Computed values

trigonal Ac2PH2I [P-3m1, no. 164] by r2SCAN meta-GGA → EFG tensor eigenvalue V_zz for Ac 25.4 ×10²¹ V/m², quadrupole asymmetry parameter for actinium 0.00, EFG tensor eigenvalue V_zz for P -0.036 ×10²¹ V/m², quadrupole asymmetry parameter for phosphorus 0.00, EFG tensor eigenvalue V_zz for H -0.31 ×10²¹ V/m², quadrupole asymmetry parameter for hydrogen 0.00
tetragonal Dy2MgGe2 (dysprosium magnesium germanide) [P4/mbm, no. 127] by r2SCAN meta-GGA → EFG tensor eigenvalue V_zz for Mg -0.39 ×10²¹ V/m², quadrupole asymmetry parameter for magnesium 0.00, unsigned quadrupole coupling constant (QCC) of Mg 1.87 MHz, highest NQR transition frequency for Mg 0.562 MHz, EFG tensor eigenvalue V_zz for Ge 9.58 ×10²¹ V/m², quadrupole asymmetry parameter for germanium 0.84